DFT results

Within r2SCAN with independent particles and HSE06's gap, where absorption reaches 1 per μm, KYGe2O6 in C2/c (remark: 0.32 eV above the gap) is found to have an absorption onset (α = 1 μm⁻¹) of 5.81 eV.
Within r2SCAN with independent particles and HSE06's gap, where absorption reaches 1 per μm, Mg3TeO6 in R-3 (gap: HSE06, wavelength: 193, thickness: 500) (remark: by direct transitions alone, 0.44 eV above the indirect gap) is found to have an absorption onset (α = 1 μm⁻¹) of 5.55 eV.
Ca5Al2Sb6 in Pbam was studied in r2SCAN+rVV10 with independent particles and HSE06's gap, where absorption reaches 1 per μm (remark: 0.44 eV above the gap), where its absorption onset (α = 1 μm⁻¹) equals 1.07 eV.
Bi2TiO5 in Cmc21 was studied in r2SCAN with independent particles and HSE06's gap, where absorption reaches 1 per μm, where its absorption onset (α = 1 μm⁻¹) equals 3.99 eV.
Ca6SnO8 in Fm-3m was studied in r2SCAN with independent particles and HSE06's gap, where absorption reaches 1 per μm (remark: by direct transitions alone, 0.04 eV above the indirect gap), where its absorption onset (α = 1 μm⁻¹) equals 4.96 eV.
LuZn3As3 in P63/mmc (gap: HSE06, wavelength: 589, thickness: 500) was studied in r2SCAN with independent particles and HSE06's gap, where absorption reaches 1 per μm (remark: by direct transitions alone, 1.03 eV above the indirect gap), where its absorption onset (α = 1 μm⁻¹) equals 1.85 eV.
Within r2SCAN with independent particles and HSE06's gap, where absorption reaches 1 per μm, MgGa2GeN4 in I-42m (gap: HSE06, wavelength: 532, thickness: 500) is found to have an absorption onset (α = 1 μm⁻¹) of 3.49 eV.
Within r2SCAN with independent particles and HSE06's gap, where absorption reaches 1 per μm, SrY2O4 in Pnma (gap: HSE06, wavelength: 589, thickness: 500) (remark: 0.65 eV above the gap) is found to have an absorption onset (α = 1 μm⁻¹) of 5.99 eV.
Within r2SCAN with independent particles and HSE06's gap, where absorption reaches 1 per μm, Ag2SnSeS2 in Cc (gap: HSE06, wavelength: 589, thickness: 500) is found to have an absorption onset (α = 1 μm⁻¹) of 0.94 eV.
K5AsS4Br2 in Amm2 was studied in r2SCAN with independent particles and HSE06's gap, where absorption reaches 1 per μm (remark: 0.50 eV above the gap), where its absorption onset (α = 1 μm⁻¹) equals 3.88 eV.
beta-AgAlO2 (gap: HSE06, wavelength: 589, thickness: 500) was studied in r2SCAN with independent particles and HSE06's gap, where absorption reaches 1 per μm (remark: by direct transitions alone, 0.47 eV above the indirect gap), where its absorption onset (α = 1 μm⁻¹) equals 2.84 eV.
Within r2SCAN with independent particles and HSE06's gap, where absorption reaches 1 per μm, ordered Ga1.5Al0.5O3 in P-1 (remark: by direct transitions alone, 0.10 eV above the indirect gap) is found to have an absorption onset (α = 1 μm⁻¹) of 4.73 eV.
Within an independent-particle absorption spectrum (r2SCAN, shifted to HSE06's gap), spinel ZnMn2O4 (remark: by direct transitions alone, 0.09 eV above the indirect gap) is found to have an absorption onset (α = 1 μm⁻¹) of 3.09 eV.
Within r2SCAN+rVV10 with independent particles and HSE06's gap, where absorption reaches 1 per μm, Li2BeSiS4 in I-4 (remark: 0.82 eV above the gap) is found to have an absorption onset (α = 1 μm⁻¹) of 5.01 eV.
ordered Mg0.75Zn0.25S in P-43m was studied in r2SCAN with independent particles and HSE06's gap, where absorption reaches 1 per μm, where its absorption onset (α = 1 μm⁻¹) equals 4.12 eV.
Sr3Mo2O7 in C2/c was studied in r2SCAN+U with independent particles and r2SCAN+U's gap, where absorption reaches 1 per μm (remark: 0.38 eV above the gap), where its absorption onset (α = 1 μm⁻¹) equals 1.67 eV.